Computed values

glassy Ga2O3, Ga atom (neighbours O at 1.80, 1.83, 1.85 and 1.86 Å; nearest metal Ga at 2.99 Å; 3.25 Å from the defect) at an O vacancy (charge +1; the missing O was bonded to 3 Ga; nearest metals Ga at 1.9 Å, Ga at 2.2 Å, Ga at 2.3 Å, Ga at 3.3 Å and Ga at 3.4 Å) | HSE06 on r2SCAN geometries (remark: not checked against measurements; a learned potential made the glass; this method's Ga and In couplings were 30 to 70% too small in two measured radicals; the isotropic part lacks core polarization; this form is never the stable one in HSE06) | isotropic ⁶⁹Ga hyperfine coupling -15.8 MHz | principal ⁶⁹Ga hyperfine value (smallest in size) -14.7 MHz | principal ⁶⁹Ga hyperfine value (middle in size) -16.3 MHz | principal ⁶⁹Ga hyperfine value (largest in size) -16.5 MHz
amorphous GaZnO_x (Ga/Zn = 5/1), Ga atom (neighbours O at 1.87 and 1.87 Å; H at 1.68 Å; nearest metal Ga at 2.93 Å; 1.6 Å from the defect) with the most spin in its sphere at an O vacancy holding one H (charge 0; as H on metal; the missing O was bonded to 3 Ga; nearest metals Ga at 1.6 Å, Ga at 1.8 Å, Ga at 2.3 Å, Ga at 3.4 Å and Ga at 3.5 Å) | HSE06 on r2SCAN geometries (remark: not checked against measurements; a learned potential made the glass; this method's Ga and In couplings were 30 to 70% too small in two measured radicals; the isotropic part lacks core polarization; this form is never the stable one in HSE06) | isotropic ⁶⁹Ga hyperfine coupling 4062 MHz | principal ⁶⁹Ga hyperfine value (smallest in size) 3974 MHz | principal ⁶⁹Ga hyperfine value (middle in size) 3980 MHz | principal ⁶⁹Ga hyperfine value (largest in size) 4232 MHz
underdense amorphous InGaZnO4 of density 4.75 g/cm³, Ga atom (neighbours O at 1.80, 1.85, 1.91 and 1.92 Å; nearest metal Zn at 2.81 Å; 4.33 Å from the defect) at an O vacancy (charge +1; the missing O was bonded to 3 In; nearest metals In at 2.0 Å, In at 2.3 Å, In at 2.4 Å, Ga at 3.3 Å and Ga at 3.7 Å) | HSE06 on r2SCAN geometries (remark: not checked against measurements; a learned potential made the glass; this method's Ga and In couplings were 30 to 70% too small in two measured radicals; the isotropic part lacks core polarization; this form is never the stable one in HSE06) | isotropic ⁶⁹Ga hyperfine coupling 89.0 MHz | principal ⁶⁹Ga hyperfine value (smallest in size) 82.0 MHz | principal ⁶⁹Ga hyperfine value (middle in size) 82.0 MHz | principal ⁶⁹Ga hyperfine value (largest in size) 101 MHz
amorphous GaZnO_x (Ga/Zn = 2/1), Ga atom (neighbours O at 1.86, 1.86, 1.89 and 1.99 Å; nearest metal Ga at 3.05 Å; 3.23 Å from the defect) at an O vacancy (charge +1; the missing O was bonded to 3 Ga; nearest metals Ga at 1.6 Å, Ga at 1.9 Å, Ga at 2.1 Å, Zn at 3.2 Å and Ga at 3.2 Å) | r²SCAN (remark: not checked against measurements; a learned potential made the glass; this method's Ga and In couplings were 30 to 70% too small in two measured radicals; the isotropic part lacks core polarization; this form is never the stable one in HSE06) | isotropic ⁶⁹Ga hyperfine coupling 67.8 MHz | principal ⁶⁹Ga hyperfine value (smallest in size) 64.7 MHz | principal ⁶⁹Ga hyperfine value (middle in size) 65.3 MHz | principal ⁶⁹Ga hyperfine value (largest in size) 73.4 MHz
amorphous Ga-Zn oxide (Ga:Zn = 1:2), Ga atom (neighbours O at 1.79, 1.82 and 1.86 Å; nearest metal Zn at 3.16 Å; 1.85 Å from the defect) with the most spin in its sphere at an O vacancy (charge +1; the missing O was bonded to 1 Ga and 2 Zn; nearest metals Ga at 1.9 Å, Zn at 2.2 Å, Zn at 2.3 Å, Zn at 3.3 Å and Zn at 3.4 Å) | LAK on r2SCAN geometries (remark: not checked against measurements; a learned potential made the glass; the isotropic part lacks core polarization; this form is never the stable one in HSE06) | isotropic ⁶⁹Ga hyperfine coupling 1403 MHz | principal ⁶⁹Ga hyperfine value (smallest in size) 1339 MHz | principal ⁶⁹Ga hyperfine value (middle in size) 1340 MHz | principal ⁶⁹Ga hyperfine value (largest in size) 1530 MHz
amorphous In-Ga-Zn oxide (In:Ga:Zn = 1:3:6), Ga atom (neighbours O at 1.85, 1.86, 1.87 and 1.91 Å; nearest metal Zn at 2.83 Å; 4.55 Å from the defect) at an O vacancy (charge +1; the missing O was bonded to 1 In, 1 Ga and 2 Zn; nearest metals Zn at 1.8 Å, Zn at 1.9 Å, Ga at 2.3 Å, In at 2.5 Å and Zn at 2.8 Å) | LAK on r2SCAN geometries (remark: not checked against measurements; a learned potential made the glass; the isotropic part lacks core polarization; this form is never the stable one in HSE06) | isotropic ⁶⁹Ga hyperfine coupling 44.8 MHz | principal ⁶⁹Ga hyperfine value (smallest in size) 42.8 MHz | principal ⁶⁹Ga hyperfine value (middle in size) 43.2 MHz | principal ⁶⁹Ga hyperfine value (largest in size) 48.4 MHz
amorphous In-Ga oxide (In:Ga = 1:5), Ga atom (neighbours O at 1.85, 1.86, 1.90 and 1.92 Å; H at 2.06 Å; nearest metal Ga at 3.00 Å; 2.06 Å from the defect) at an O vacancy holding two H (charge +1; as two H on metals; the missing O was bonded to 1 In and 3 Ga; nearest metals Ga at 2.1 Å, Ga at 2.3 Å, In at 2.3 Å, Ga at 2.9 Å and In at 3.6 Å) | LAK on r2SCAN geometries (remark: a learned potential made the glass; the structure isn't a minimum in HSE06; the isotropic part lacks core polarization; this form is never the stable one in HSE06) | isotropic ⁶⁹Ga hyperfine coupling -133 MHz | principal ⁶⁹Ga hyperfine value (smallest in size) -114 MHz | principal ⁶⁹Ga hyperfine value (middle in size) -141 MHz | principal ⁶⁹Ga hyperfine value (largest in size) -145 MHz
amorphous GaZnO_x (Ga/Zn = 1/1), Ga atom (neighbours O at 1.81, 1.83, 1.85 and 1.86 Å; nearest metal Zn at 3.05 Å; 4.11 Å from the defect) at an O vacancy (charge +1; the missing O was bonded to 2 Ga and 1 Zn; nearest metals Ga at 1.9 Å, Zn at 2.2 Å, Ga at 2.9 Å, Ga at 3.0 Å and Ga at 3.6 Å) | HSE06 on r2SCAN geometries (remark: not checked against measurements; a learned potential made the glass; this method's Ga and In couplings were 30 to 70% too small in two measured radicals; the isotropic part lacks core polarization; this form is never the stable one in HSE06) | isotropic ⁶⁹Ga hyperfine coupling -21.2 MHz | principal ⁶⁹Ga hyperfine value (smallest in size) -20.3 MHz | principal ⁶⁹Ga hyperfine value (middle in size) -21.3 MHz | principal ⁶⁹Ga hyperfine value (largest in size) -21.9 MHz
amorphous InGaZnO_x (In/Ga/Zn molar ratio 1/1/2), Ga atom (neighbours O at 1.85, 1.85, 1.88 and 1.89 Å; nearest metal Ga at 2.74 Å; 5.07 Å from the defect) at an O vacancy (charge +1; the missing O was bonded to 1 In, 1 Ga and 2 Zn; nearest metals In at 1.8 Å, Zn at 2.4 Å, Zn at 2.4 Å, Ga at 2.7 Å and Zn at 3.4 Å) | LAK on r2SCAN geometries (remark: not checked against measurements; a learned potential made the glass; the isotropic part lacks core polarization; this form is never the stable one in HSE06) | isotropic ⁶⁹Ga hyperfine coupling 43.2 MHz | principal ⁶⁹Ga hyperfine value (smallest in size) 39.3 MHz | principal ⁶⁹Ga hyperfine value (middle in size) 39.8 MHz | principal ⁶⁹Ga hyperfine value (largest in size) 50.4 MHz
amorphous In-Ga-Zn oxide (In:Ga:Zn = 1:4:1), Ga atom (neighbours O at 1.82, 1.87 and 1.91 Å; nearest metal Zn at 2.61 Å; 3.89 Å from the defect) with the most spin in its sphere at an O vacancy holding one H (charge 0; as H on metal; the missing O was bonded to 1 In, 1 Ga and 2 Zn; nearest metals Zn at 1.7 Å, Zn at 1.9 Å, Ga at 2.2 Å, In at 2.4 Å and Ga at 3.5 Å) | HSE06 on r2SCAN geometries (remark: not checked against measurements; a learned potential made the glass; this method's Ga and In couplings were 30 to 70% too small in two measured radicals; the isotropic part lacks core polarization; this form is never the stable one in HSE06) | isotropic ⁶⁹Ga hyperfine coupling 1792 MHz | principal ⁶⁹Ga hyperfine value (smallest in size) 1720 MHz | principal ⁶⁹Ga hyperfine value (middle in size) 1722 MHz | principal ⁶⁹Ga hyperfine value (largest in size) 1935 MHz
amorphous InGaZnO_x (In/Ga/Zn molar ratio 1/3/2), Ga atom (neighbours O at 1.84, 1.85, 1.87 and 1.88 Å; nearest metal In at 3.00 Å; 2.71 Å from the defect) at interstitial H (charge 0; as H on metal; nearest metals In at 2.2 Å, Ga at 2.7 Å, Ga at 2.9 Å, Zn at 3.0 Å and Zn at 3.0 Å) | HSE06 on r2SCAN geometries (remark: a learned potential made the glass; this method's Ga and In couplings were 30 to 70% too small in two measured radicals; the isotropic part lacks core polarization; this form is never the stable one in HSE06) | isotropic ⁶⁹Ga hyperfine coupling -19.8 MHz | principal ⁶⁹Ga hyperfine value (smallest in size) -19.3 MHz | principal ⁶⁹Ga hyperfine value (middle in size) -19.9 MHz | principal ⁶⁹Ga hyperfine value (largest in size) -20.3 MHz
amorphous In-Ga-Zn oxide (In:Ga:Zn = 1:2:1), Ga atom (neighbours O at 1.88, 1.88, 1.92, 2.07 and 2.21 Å; nearest metal In at 3.17 Å; 2.52 Å from the defect) at interstitial H (charge 0; as H on metal; nearest metals Zn at 1.7 Å, Ga at 2.5 Å, Ga at 2.8 Å, Ga at 2.9 Å and In at 2.9 Å) | LAK on r2SCAN geometries (remark: a learned potential made the glass; the isotropic part lacks core polarization; this form is never the stable one in HSE06) | isotropic ⁶⁹Ga hyperfine coupling -27.4 MHz | principal ⁶⁹Ga hyperfine value (smallest in size) -26.8 MHz | principal ⁶⁹Ga hyperfine value (middle in size) -27.3 MHz | principal ⁶⁹Ga hyperfine value (largest in size) -28.1 MHz